Calculated properties

Task: estimate the ωB97X-D3(BJ) result for gaseous PdO(OH)⁺ (triplet, cation of: hydroxooxopalladium).
Answer: Pd Hirshfeld charge 0.85 e, q_Hirshfeld(terminal O on central Pd) -0.02 e, Hirshfeld (stockholder) charge of coordinated OH 0.16 e, Pd Hirshfeld spin population 1.27, Hirshfeld spin density on the terminal O of the central Pd atom 1.57 and Hirshfeld spin density on the hydroxide ligand -0.84

Task: estimate the r2SCAN+rVV10 result for H2 adsorbed on a full inhibitor layer of benzenethiol (bound by PhSH + OH* → C6H5S* + H2O; 2.7 per nm²) on OH-terminated amorphous Al2O3 (7.2 OH nm⁻²) (1.11 nm² cell) (remark: includes a surface proton's move; one patch of a glass that a learned potential made; the reference surface relaxed to a lower form; the slab has a lower form).
Answer: dipole moment change per cell upon adsorption (positive end outward = positive) 0.11 e Å, ZPE correction to the adsorption energy 0.08 eV and entropy of adsorption in the harmonic approximation at 250 °C and 1 bar -93 J/(mol K)

Task: estimate the B2GP-PLYP-D3(BJ)//ωB97X-D3(BJ) result for gaseous RhO⁻ (triplet, anion of: rhodium monoxide).
Answer: ΔE_elec (quintet − triplet) 0.65 eV

Task: estimate the r2SCAN+rVV10 result for a surface Ru atom (bonded to 4 H and 9 Ru; 0.1 Å above the adsorbate-free surface's top heavy atom) beside intact adsorbed NH2 on Ru(0001), with a full layer of H in fcc hollows (coverage 0.99 per nm²) (remark: at best metastable, as a reacted form is lower; a bond of the surface opens).
Answer: d_min(Ru–H) 1.60 Å, max. Ru-H bond distance 1.81 Å, shortest Ru–Ru bond length 2.72 Å and max. Ru-Ru bond distance 2.73 Å

Q: What does ωB97M-V without VV10//ωB97X-D3(BJ) give for gaseous ZnHMe (name: hydrido(methyl)zinc)?
A: The μ is 0.46 D.

Q: What does PBE0-D3(BJ)//ωB97X-D3(BJ) give for the gas-phase dissociative ionization e⁻ + IrMeF2 → IrMeF⁺ (rearranged) + F + 2 e⁻ (remark: not checked against measurements)?
A: The thermochemical threshold at 0 K is 13.11 eV.

Q: What does ωB97M-V//ωB97X-D3(BJ) give for the gas-phase dissociation SiCl(NCO)⁺ → SiCl + NCO⁺ (remark: not checked against measurements)?
A: The fragmentation energy at 0 K is 7.08 eV.

Q: What does r²SCAN give for europium-doped Hf0.5Zr0.5O2 in the polar Pca2_1 phase, Eu on 18.8% of cation sites with compensating V_O on 4.69% of O sites (stress-free, one quasi-random Hf13Zr13Eu6O61 cell, single domain, axis 1 the long one and 3 along the polarization as counted from fluorite) (remark: not checked against measurements; the polar phase is strongly distorted; a more distorted form of the stress-free polar phase is lower)?
A: The stiffness tensor element c11 is 310 GPa, the stiffness tensor element c22 is 361 GPa, the stiffness tensor element c33 is 356 GPa, the stiffness tensor element c23 is 130 GPa, the stiffness tensor element c13 is 105 GPa and the stiffness tensor element c12 is 129 GPa.

Q: What does LAK + Boltzmann transport with a constant mean free path give for In2Bi (P6_3/mmc, no. 194) (r2SCAN structure) (remark: the same calculation in r2SCAN missed its lab check; without dispersion, so weakly bound layers or chains may lie too far apart)?
A: The effective carrier density derived from the magnitude of the averaged Hall coefficient at 295 K is 1.52 ×10²² cm⁻³ and the Hall mobility per nm of mean free path at 295 K is 2.95 cm2/V·s.

Q: What does PBEsol give for monoclinic P21/c Hf0.5Zr0.5O2 with 6.25% cation-site Ga doping and 1.56% of O sites vacant for charge compensation (clamped to the polar phase's (001) plane at -3% biaxial strain, in its own lowest orientation, one quasi-random Hf15Zr15Ga2O63 cell) (remark: not checked against measurements)?
A: The εr^S (static, mean) is 18.4, the static ε^S33 in the film frame, long axis along the normal and twofold axis in the plane is 16.0, the mean electronic dielectric constant is 5.12, the lowest principal clamped static permittivity ε^S is 15.6, the ε2^S (static, ε1^S ≤ ε2^S ≤ ε3^S, principal values) is 19.1 and the maximum principal static dielectric constant, strain-clamped is 20.5.

Task: estimate the r2SCAN with semicore states result for a Ga atom (bonded to 4 O at 1.82 to 1.85 Å) (the higher in coupling of 2 such) in amorphous ternary oxide containing indium and gallium in a mole ratio of 1 to 5 (defect-free, quenched sample 2) (remark: such values missed their lab check; a learned potential made the glass).
Answer: nuclear quadrupole coupling constant C_Q of ⁷¹Ga -10.6 MHz

Task: estimate the scalar-relativistic MP2 result for the isolated neutral Xe–Xe diatomic system (lowest electronic state found, relative to the separate atoms) (remark: the same calculation in r2SCAN missed its lab check on noble gases' repulsion below 80 eV).
Answer: interatomic potential at 3.75 Å 0.037 eV and interatomic potential at 4 Å -0.007 eV

Task: estimate the r2SCAN ΔSCF on r2SCAN+rVV10 geometries result for a Hf atom (bonded to 4 Cl, and to 4 W of the surface) of intact adsorbed HfCl4 on clean W(110) surface (coverage 0.88 per nm²) (remark: not checked against measurements; less sure for a transition metal in a compound).
Answer: ΔBE(Hf 4f7/2) vs. Hf bonded to 4 Cl in gas-phase HfCl4, after adding the work function Φ of the adsorbate-free surface -4.18 eV, Hf 4f7/2 binding-energy shift excluding final-state relaxation, with the pre-adsorption surface work function added (reference: Hf bonded to 4 Cl in gas-phase HfCl4) -1.09 eV and relaxation contribution to the Hf 4f7/2 chemical shift relative to Hf bonded to 4 Cl in the free HfCl4 molecule, after addition of the adsorbate-free substrate's work function -3.09 eV

Task: estimate the HSE06 + transition-state theory with r2SCAN prefactors result for oxygen vacancy in amorphous In–Ga–Zn–O (In:Ga:Zn = 1:1:2) (162-atom sample no. 7) (remark: a learned potential made the glass; not checked against measurements; corrected for the glass's own relaxation).
Answer: lg(D / cm² s⁻¹) at 100 °C, Fermi level at EC, with trapping at charge 0 -21.2, lg(D / cm² s⁻¹) at 200 °C, Fermi level at EC, with trapping at charge 0 -16.9, lg(D / cm² s⁻¹) at 300 °C, Fermi level at EC, with trapping at charge 0 -14.2 and lg(D / cm² s⁻¹) at 400 °C, Fermi level at EC, with trapping at charge 0 -12.4

Task: estimate the PBEsol ΔSCF on r2SCAN+rVV10 geometries result for a Si atom (in SiH3; bonded to 3 H, and to O of the surface) of reacted SiH4 (split into SiH3 (on O) and H (on Ga)) on pristine surface of amorphous InGaZnO4 (coverage 0.86 per nm²) (remark: its lab check passed, but had no case like this; one small patch, and a learned potential made the glass; other products may be lower).
Answer: Si 2p3/2 BE (vs. E_vac of the adsorbate-free surface, one-point calibration to experiment) 106.20 eV

Q: What does scalar-relativistic r2SCAN give for an isolated neutral C–Cu atom pair (lowest electronic state found, relative to the separate atoms) (remark: not checked against measurements)?
A: The interatomic potential at 0.125 Å is 8461.3 eV, the interatomic potential at 0.15 Å is 6127.7 eV, the interatomic potential at 0.2 Å is 3474.9 eV, the interatomic potential at 0.25 Å is 2137.8 eV, the interatomic potential at 0.3 Å is 1409.5 eV and the interatomic potential at 0.35 Å is 980.6 eV.

Q: What does CCSD(T)//ωB97X-D3(BJ) give for the gas-phase dissociative ionization e⁻ + Al(tBu) → Al + tBu⁺ + 2 e⁻ (remark: not checked against measurements)?
A: The thermochemical threshold at 0 K is 9.31 eV.

Task: estimate the r2SCAN+rVV10 result for the band of the wag of NH2 bonded to Si (mixed with the Si-N stretch of NH2 bonded to Si; 4 modes per cell) on fully passivated Si(100)-2×1 with one NH2 on each dimer atom along one side of the row and one H on each along the other (1.2 nm² cell).
Answer: participation of the named motion in the band 68 %

Q: What does LAK ΔSCF on r2SCAN geometries give for a Hf atom (bonded to 5 O at 1.89 to 2.12 Å; 3.5 Å from the defect's centre; 3.4 Å into the amorphous HfO2 from the electrode's outer plane) at La on Hf's site (2.9 Å into the amorphous HfO2 from the electrode's outer plane) in a stack of amorphous HfO2 sandwiched between TiN(001) electrodes with 5.2 additional O atoms/nm² (remark: atoms' shifts narrowly missed their lab check; one small model of the interface; the stack has a lower, rebuilt form; includes a wider rearrangement of the stack; atoms move off their sites; the shift's zero is unsure by a few tenths of an eV; the frozen core made Hf's shifts 21% too large in test molecules)?
A: The Hf 4f BE shift (reference: mean peak position in defect-free amorphous HfO2, 3–5.5 Å from the metal) is -0.80 eV.

Task: estimate the LC-ωPBE-D3(BJ)/SMD//B3LYP-D4 result for HF-mediated Ge–Si bond scission in the SiGe model cluster GeH3-SiH3 in water (3 further explicit waters, etchant at 1 mol/L, direct path with no adduct) (remark: this method missed its lab check; the change with temperature is unreliable; ωB97M-V's barriers for Ge and SiGe are far above those from measured etch rates).
Answer: decadic logarithm of the Eyring–Polanyi rate per bond in s⁻¹ at 80 °C with etchant at 1 mol dm⁻³ -14.5

Task: estimate the DD-PBE0 on HSE06 geometries result for interstitial F next to interstitial H in monoclinic HfO2 (P21/c) (charge +1, spin 1/2, about C1 symmetry, nucleus: H with 1 O at 0.97 Å and 1 Hf at 2.41 Å, part of the defect, 4.39 Å from the atom with the most spin).
Answer: A_iso(¹H) 0.16 MHz, ¹H anisotropic hyperfine constant b (A∥ = a + 2b) 0.82 MHz and spin-up minus spin-down electron count in the atom's Voronoi cell 0.000 electrons

Task: estimate the r²SCAN result for a Ga atom (bonded to 4 O at 1.84 to 1.90 Å) in amorphous Ga-Zn oxide (Ga:Zn = 1:1) (defect-free, quenched sample 1) (remark: such values missed their lab check; a learned potential made the glass).
Answer: nuclear quadrupole coupling constant C_Q of ⁷¹Ga 7.3 MHz and ηQ 0.68

Q: What does ωB97M-V//ωB97X-D3(BJ) give for gas-phase elimination of the CF3⁻ anion from Si(CF3)F⁻ to leave SiF (remark: not checked against measurements)?
A: The fragmentation energy at 0 K is 2.57 eV.

Q: What does r2SCAN-D4/SMD//B3LYP-D4 give for the neutral aqueous hydrolysis of Si(OH)F2-F at the Si–F bond (3 further explicit waters, in pure water, associative path) (remark: this method missed its lab check; the change with temperature is unreliable)?
A: The per-bond log10 TST rate (rate in s⁻¹) in water alone at T = 80 °C is 7.9 and the per-bond log10 TST rate (rate in s⁻¹) in water alone at T = 160 °C is 7.3.